DFT results

PbSi<sub>3</sub> (R3m, no. 160), As dopant on a Si site (next to 3 Pb and 1 Si), 4.76% As substitution; PBE (remark: doubtful); density of states within about 0.4 eV of the Fermi energy 0.174 states/eV per atom
CuCaP (P6<sub>3</sub>/mmc, no. 194), Ni dopant on a Cu site, 1/8 substitution; PBE; density of states within about 0.4 eV of the Fermi energy 0.152 states/eV per atom
MoNbN<sub>2</sub> (Pmm2, no. 25); r2SCAN; density of states within about 0.4 eV of the Fermi energy 0.377 states/eV per atom
V<sub>2</sub>W<sub>2</sub>ScHf (Imm2, no. 44); optB88-vdW; density of states within about 0.4 eV of the Fermi energy 1.548 states/eV per atom